compound  system  functional  remark  C 1s core ionization energy (relative to the vacuum level of the surface with no adsorbate, calibrated using one experimental peak) [eV]
amorphous SiO2 surface with OH at an areal density of 4.1 nm⁻²  C atom (in a molecule with no bond to the surface; bonded to 2 C and Si) of intact adsorbed SiPh(OMe)3, θ = 0.69 nm⁻²  r²SCAN ΔSCF on r²SCAN+rVV10 geometries  its lab check passed, but had no case like this; one small patch, and a learned potential made the glass; the surface is metastable, as it has a lower form  289.42